Simulation summary

- AlRh in No. 221, free-standing 1.94 nm thick (100) film, 13 atomic layers, both faces Al-terminated, 300 K, current along [010]: PBEsol on rescaled r²SCAN geometries (remark: not checked against measurements) conductance per unit width in the ballistic limit 16.5 G₀/nm, area-specific ballistic conductance G_bal/A 0.663 ×10¹⁵ S/m², per-area ballistic conductance ratio (G/A)/(G/A)_bulk 1.37, conductivity relative to bulk at the same constant relaxation time 0.979, percentage of ballistic conductance carried by majority-spin electrons 57 %
- Ru in No. 194, free-standing 1.17 nm thick (10-10) film, 10 atomic layers, both faces Ru-terminated and cut 0.78 Å above the next layer, with 8.7 O atoms/nm² adsorbed in an ordered layer on the top face, 300 K, current along [1-210]: r2SCAN (remark: not checked against measurements; magnetic here, unlike the bulk, perhaps spuriously; functionals differ widely on its moments) conductance per unit width in the ballistic limit 18.5 G₀/nm, area-specific ballistic conductance G_bal/A 1.22 ×10¹⁵ S/m², per-area ballistic conductance ratio (G/A)/(G/A)_bulk 0.840, conductivity relative to bulk at the same constant relaxation time 0.627, percentage of ballistic conductance carried by majority-spin electrons 51 %, ballistic conductance normalised by that of the bare film for the same transport direction 0.890
- Ta in No. 229, free-standing 0.23 nm thick (110) film, 1 atomic layer, 300 K, current along [001]: PBEsol on rescaled r²SCAN geometries (remark: not checked against measurements) conductance per unit width in the ballistic limit 8.00 G₀/nm, area-specific ballistic conductance G_bal/A 2.67 ×10¹⁵ S/m², per-area ballistic conductance ratio (G/A)/(G/A)_bulk 1.44, conductivity relative to bulk at the same constant relaxation time 1.50
- CW in No. 187, free-standing 0.76 nm thick (10-10) film, 6 atomic layers, unlike faces with the top one C-terminated, 300 K, current along [1-210]: PBEsol on rescaled r²SCAN geometries (remark: not checked against measurements; a lower magnetic state may have been missed; functionals differ widely on its moments) ballistic Landauer conductance per unit width at μ − E_F = -0.2 eV 13.2 G₀/nm, ballistic Landauer conductance per unit width at μ − E_F = -0.1 eV 12.9 G₀/nm, ballistic Landauer conductance per unit width at μ − E_F = +0.1 eV 9.33 G₀/nm, ballistic Landauer conductance per unit width at μ − E_F = +0.2 eV 7.80 G₀/nm
- MoSi₂ in No. 139, free-standing 0.59 nm thick (101) film, 6 atomic layers, both faces Si-terminated and cut 0.99 Å above the next Mo layer, with 7.4 F atoms/nm² adsorbed in an ordered layer on the top face, 300 K, current along [1-1-1]: PBEsol on rescaled r²SCAN geometries (remark: not checked against measurements) ballistic Landauer conductance per unit width at μ − E_F = -0.2 eV 2.28 G₀/nm, ballistic Landauer conductance per unit width at μ − E_F = -0.1 eV 2.63 G₀/nm, ballistic Landauer conductance per unit width at μ − E_F = +0.1 eV 2.70 G₀/nm, ballistic Landauer conductance per unit width at μ − E_F = +0.2 eV 2.34 G₀/nm
- RuSi in No. 221, free-standing 1.77 nm thick (111) film, 21 atomic layers, both faces Si-terminated, 300 K, current along [10-1]: PBEsol on rescaled r²SCAN geometries (remark: not checked against measurements) conductance per unit width in the ballistic limit 9.96 G₀/nm, area-specific ballistic conductance G_bal/A 0.438 ×10¹⁵ S/m², per-area ballistic conductance ratio (G/A)/(G/A)_bulk 0.969, conductivity relative to bulk at the same constant relaxation time 0.747
- CoSi₂ in No. 225, free-standing 4.91 nm thick (111) film, 48 atomic layers, both faces Si-terminated and cut 0.77 Å above the next Co layer, 300 K, current along [1-21]: RPBE on rescaled r²SCAN geometries (remark: not checked against measurements) ballistic Landauer conductance per unit width at μ − E_F = -0.2 eV 51.4 G₀/nm, ballistic Landauer conductance per unit width at μ − E_F = -0.1 eV 48.9 G₀/nm, ballistic Landauer conductance per unit width at μ − E_F = +0.1 eV 44.3 G₀/nm, ballistic Landauer conductance per unit width at μ − E_F = +0.2 eV 41.8 G₀/nm
- Ru2Si in Pnma, free-standing 0.4 nm thick (010) film, 2 atomic layers, 300 K, current along [100]: PBEsol + non-self-consistent spin-orbit coupling on rescaled r²SCAN geometries (remark: not checked against measurements; very sensitive to the Fermi level) conductance per unit width in the ballistic limit 2.74 G₀/nm, area-specific ballistic conductance G_bal/A 0.532 ×10¹⁵ S/m², per-area ballistic conductance ratio (G/A)/(G/A)_bulk 1.08, conductivity relative to bulk at the same constant relaxation time 1.04
- Pt in No. 225, free-standing 1.11 nm thick (110) film, 8 atomic layers, 300 K, current along [1-10]: RPBE on rescaled PBEsol geometries (remark: not checked against measurements) conductance per unit width in the ballistic limit 26.2 G₀/nm, area-specific ballistic conductance G_bal/A 1.80 ×10¹⁵ S/m², per-area ballistic conductance ratio (G/A)/(G/A)_bulk 0.896, conductivity relative to bulk at the same constant relaxation time 0.716
- Cu in No. 225, free-standing 0.76 nm thick (110) film, 6 atomic layers, with 5.5 H atoms/nm² adsorbed in an ordered layer on the top face, 300 K, current along [001]: r2SCAN (remark: not checked against measurements) ballistic Landauer conductance per unit width at μ − E_F = -0.2 eV 7.23 G₀/nm, ballistic Landauer conductance per unit width at μ − E_F = -0.1 eV 7.35 G₀/nm, ballistic Landauer conductance per unit width at μ − E_F = +0.1 eV 7.43 G₀/nm, ballistic Landauer conductance per unit width at μ − E_F = +0.2 eV 7.34 G₀/nm
- Ir in No. 225, free-standing 1.33 nm thick (111) film, 6 atomic layers, 300 K, current along [1-21]: RPBE on rescaled r²SCAN geometries (remark: not checked against measurements) conductance per unit width in the ballistic limit 29.9 G₀/nm, area-specific ballistic conductance G_bal/A 1.72 ×10¹⁵ S/m², per-area ballistic conductance ratio (G/A)/(G/A)_bulk 0.870, conductivity relative to bulk at the same constant relaxation time 0.683
- AlNi in No. 221, free-standing 1.82 nm thick (110) film, 9 atomic layers, 300 K, current along [001]: PBEsol on rescaled r²SCAN geometries (remark: not checked against measurements) ballistic Landauer conductance per unit width at μ − E_F = -0.2 eV 23.6 G₀/nm, ballistic Landauer conductance per unit width at μ − E_F = -0.1 eV 23.3 G₀/nm, ballistic Landauer conductance per unit width at μ − E_F = +0.1 eV 22.3 G₀/nm, ballistic Landauer conductance per unit width at μ − E_F = +0.2 eV 21.7 G₀/nm
- Si₂Ti in No. 63, free-standing 0.53 nm thick (001) film, 3 atomic layers, 300 K, current along [100]: RPBE on rescaled r²SCAN geometries (remark: not checked against measurements) ballistic Landauer conductance per unit width at μ − E_F = -0.2 eV 5.55 G₀/nm, ballistic Landauer conductance per unit width at μ − E_F = -0.1 eV 5.72 G₀/nm, ballistic Landauer conductance per unit width at μ − E_F = +0.1 eV 5.84 G₀/nm, ballistic Landauer conductance per unit width at μ − E_F = +0.2 eV 5.85 G₀/nm
- NiSi in No. 62, free-standing 1.84 nm thick (010) film, 11 atomic layers, 300 K, current along [001]: PBEsol on rescaled r²SCAN geometries (remark: not checked against measurements) ballistic Landauer conductance per unit width at μ − E_F = -0.2 eV 10.1 G₀/nm, ballistic Landauer conductance per unit width at μ − E_F = -0.1 eV 10.4 G₀/nm, ballistic Landauer conductance per unit width at μ − E_F = +0.1 eV 10.1 G₀/nm, ballistic Landauer conductance per unit width at μ − E_F = +0.2 eV 10.1 G₀/nm
- TiN in Fm-3m, free-standing 0.42 nm thick (100) film, 2 atomic layers, 300 K, current along [011]: r2SCAN (remark: not checked against measurements) conductance per unit width in the ballistic limit 7.76 G₀/nm, area-specific ballistic conductance G_bal/A 1.42 ×10¹⁵ S/m², per-area ballistic conductance ratio (G/A)/(G/A)_bulk 1.13, conductivity relative to bulk at the same constant relaxation time 0.963
- AlCo in No. 221, free-standing 0.8 nm thick (110) film, 4 atomic layers, with 8.9 H atoms/nm² adsorbed in an ordered layer on the top face, 300 K, current along [001]: PBEsol (remark: not checked against measurements) ballistic Landauer conductance per unit width at μ − E_F = -0.2 eV 9.74 G₀/nm, ballistic Landauer conductance per unit width at μ − E_F = -0.1 eV 8.64 G₀/nm, ballistic Landauer conductance per unit width at μ − E_F = +0.1 eV 6.09 G₀/nm, ballistic Landauer conductance per unit width at μ − E_F = +0.2 eV 6.14 G₀/nm
- Si₂W in No. 139, free-standing 1.82 nm thick (110) film, 8 atomic layers, 300 K, current along [1-1-1]: r2SCAN (remark: not checked against measurements) conductance per unit width in the ballistic limit 7.68 G₀/nm, area-specific ballistic conductance G_bal/A 0.327 ×10¹⁵ S/m², per-area ballistic conductance ratio (G/A)/(G/A)_bulk 2.15, conductivity relative to bulk at the same constant relaxation time 0.966
- AlIr in No. 221, free-standing 0.64 nm thick (110) film, 3 atomic layers, with 7.9 N atoms/nm² adsorbed in an ordered layer on the top face, 300 K, current along [1-10]: PBEsol on rescaled r²SCAN geometries (remark: not checked against measurements) ballistic Landauer conductance per unit width at μ − E_F = -0.2 eV 6.13 G₀/nm, ballistic Landauer conductance per unit width at μ − E_F = -0.1 eV 5.94 G₀/nm, ballistic Landauer conductance per unit width at μ − E_F = +0.1 eV 4.64 G₀/nm, ballistic Landauer conductance per unit width at μ − E_F = +0.2 eV 3.86 G₀/nm
- Al in No. 225, free-standing 1.15 nm thick (111) film, 5 atomic layers, with 7.3 F atoms/nm² adsorbed in an ordered layer on the top face, 300 K, current along [1-21]: RPBE on rescaled r²SCAN geometries (remark: not checked against measurements) ballistic Landauer conductance per unit width at μ − E_F = -0.2 eV 15.4 G₀/nm, ballistic Landauer conductance per unit width at μ − E_F = -0.1 eV 16.2 G₀/nm, ballistic Landauer conductance per unit width at μ − E_F = +0.1 eV 17.3 G₀/nm, ballistic Landauer conductance per unit width at μ − E_F = +0.2 eV 17.7 G₀/nm
- AlPt in No. 198, free-standing 0.56 nm thick (111) film, 8 atomic layers, unlike faces with the top one Pt-terminated and cut 0.87 Å above the next Al layer, 300 K, current along [1-21]: RPBE on rescaled r²SCAN geometries (remark: not checked against measurements) ballistic Landauer conductance per unit width at μ − E_F = -0.2 eV 3.54 G₀/nm, ballistic Landauer conductance per unit width at μ − E_F = -0.1 eV 3.83 G₀/nm, ballistic Landauer conductance per unit width at μ − E_F = +0.1 eV 2.41 G₀/nm, ballistic Landauer conductance per unit width at μ − E_F = +0.2 eV 2.59 G₀/nm
- MoP in No. 187, free-standing 0.84 nm thick (10-10) film, 6 atomic layers, unlike faces with the top one P-terminated, with 9.7 Cl atoms/nm² adsorbed in an ordered layer on the top face, 300 K, current along [1-210]: r2SCAN (remark: not checked against measurements; the adsorbed atoms are so close that they probably repel and overlap) conductance per unit width in the ballistic limit 7.17 G₀/nm, area-specific ballistic conductance G_bal/A 0.661 ×10¹⁵ S/m², per-area ballistic conductance ratio (G/A)/(G/A)_bulk 1.10, conductivity relative to bulk at the same constant relaxation time 0.666, ballistic conductance normalised by that of the bare film for the same transport direction 0.932
- PTa in No. 109, free-standing 1.16 nm thick (100) film, 7 atomic layers, 300 K, current along [010]: r2SCAN (remark: not checked against measurements; magnetic here, unlike the bulk, perhaps spuriously) conductance per unit width in the ballistic limit 3.36 G₀/nm, area-specific ballistic conductance G_bal/A 0.224 ×10¹⁵ S/m², per-area ballistic conductance ratio (G/A)/(G/A)_bulk 4.39, conductivity relative to bulk at the same constant relaxation time 2.79, percentage of ballistic conductance carried by majority-spin electrons 50 %
- NZr in No. 225, free-standing 0.46 nm thick (100) film, 2 atomic layers, 300 K, current along [001]: PBEsol on rescaled r²SCAN geometries (remark: not checked against measurements) conductance per unit width in the ballistic limit 7.34 G₀/nm, area-specific ballistic conductance G_bal/A 1.25 ×10¹⁵ S/m², per-area ballistic conductance ratio (G/A)/(G/A)_bulk 1.18, conductivity relative to bulk at the same constant relaxation time 0.920
- AlRu in No. 221, free-standing 0.78 nm thick (111) film, 9 atomic layers, both faces Al-terminated, 300 K, current along [10-1]: PBEsol + non-self-consistent spin-orbit coupling on rescaled r²SCAN geometries (remark: not checked against measurements) conductance per unit width in the ballistic limit 5.13 G₀/nm, area-specific ballistic conductance G_bal/A 0.514 ×10¹⁵ S/m², per-area ballistic conductance ratio (G/A)/(G/A)_bulk 0.384, conductivity relative to bulk at the same constant relaxation time 0.190
- Ag in Fm-3m, free-standing 1.9 nm thick (111) film, 8 atomic layers, 300 K, current along [1-21]: RPBE on rescaled r²SCAN geometries (remark: not checked against measurements) conductance per unit width in the ballistic limit 20.4 G₀/nm, area-specific ballistic conductance G_bal/A 0.815 ×10¹⁵ S/m², per-area ballistic conductance ratio (G/A)/(G/A)_bulk 0.982, conductivity relative to bulk at the same constant relaxation time 0.961
- NiSi2 in Fm-3m, free-standing 1.79 nm thick (100) film, 13 atomic layers, both faces Si-terminated, 300 K, current along [011]: PBEsol on rescaled r²SCAN geometries (remark: not checked against measurements) ballistic Landauer conductance per unit width at μ − E_F = -0.2 eV 14.4 G₀/nm, ballistic Landauer conductance per unit width at μ − E_F = -0.1 eV 14.8 G₀/nm, ballistic Landauer conductance per unit width at μ − E_F = +0.1 eV 16.0 G₀/nm, ballistic Landauer conductance per unit width at μ − E_F = +0.2 eV 16.0 G₀/nm
- Rh in No. 225, free-standing 0.94 nm thick (110) film, 7 atomic layers, 300 K, current along [1-10]: PBEsol on rescaled r²SCAN geometries (remark: not checked against measurements; functionals differ widely on its moments) conductance per unit width in the ballistic limit 22.4 G₀/nm, area-specific ballistic conductance G_bal/A 1.85 ×10¹⁵ S/m², per-area ballistic conductance ratio (G/A)/(G/A)_bulk 0.797, conductivity relative to bulk at the same constant relaxation time 0.581
- CuAl2 in I4/mcm, free-standing 0.99 nm thick (110) film, 9 atomic layers, both faces Al-terminated and cut 1.35 Å above the next Al layer, with 4.9 H atoms/nm² adsorbed in an ordered layer on the top face, 300 K, current along [001]: RPBE on rescaled r²SCAN geometries (remark: not checked against measurements) conductance per unit width in the ballistic limit 8.61 G₀/nm, area-specific ballistic conductance G_bal/A 0.661 ×10¹⁵ S/m², per-area ballistic conductance ratio (G/A)/(G/A)_bulk 0.585, conductivity relative to bulk at the same constant relaxation time 0.367, ballistic conductance normalised by that of the bare film for the same transport direction 0.733
- Al3Sc in Pm-3m, free-standing 1.88 nm thick (110) film, 13 atomic layers, both faces Al-terminated, 300 K, current along [1-10]: PBEsol on rescaled r²SCAN geometries (remark: not checked against measurements) conductance per unit width in the ballistic limit 10.1 G₀/nm, area-specific ballistic conductance G_bal/A 0.417 ×10¹⁵ S/m², per-area ballistic conductance ratio (G/A)/(G/A)_bulk 0.724, conductivity relative to bulk at the same constant relaxation time 0.433
- Nb in No. 229, free-standing 0.94 nm thick (110) film, 4 atomic layers, 300 K, current along [001]: r2SCAN (remark: not checked against measurements) ballistic Landauer conductance per unit width at μ − E_F = -0.2 eV 21.8 G₀/nm, ballistic Landauer conductance per unit width at μ − E_F = -0.1 eV 21.0 G₀/nm, ballistic Landauer conductance per unit width at μ − E_F = +0.1 eV 18.8 G₀/nm, ballistic Landauer conductance per unit width at μ − E_F = +0.2 eV 17.5 G₀/nm
- Pd₂Si in No. 189, free-standing 0.55 nm thick (0001) film, 3 atomic layers, both faces Pd/Si-terminated and cut 1.75 Å above the next Pd/Si layer, 300 K, current along [11-20]: RPBE on rescaled r²SCAN geometries (remark: not checked against measurements) conductance per unit width in the ballistic limit 5.11 G₀/nm, area-specific ballistic conductance G_bal/A 0.717 ×10¹⁵ S/m², per-area ballistic conductance ratio (G/A)/(G/A)_bulk 2.00, conductivity relative to bulk at the same constant relaxation time 1.26
- Al₃Ti in No. 139, free-standing 0.44 nm thick (101) film, D022 structure, 5 atomic layers, both faces Al-terminated and cut 0.87 Å above the next Al layer, 300 K, current along [1-1-1]: RPBE on rescaled r²SCAN geometries (remark: not checked against measurements; functionals differ widely on its moments) ballistic Landauer conductance per unit width at μ − E_F = -0.2 eV 2.94 G₀/nm, ballistic Landauer conductance per unit width at μ − E_F = -0.1 eV 2.67 G₀/nm, ballistic Landauer conductance per unit width at μ − E_F = +0.1 eV 3.65 G₀/nm, ballistic Landauer conductance per unit width at μ − E_F = +0.2 eV 4.39 G₀/nm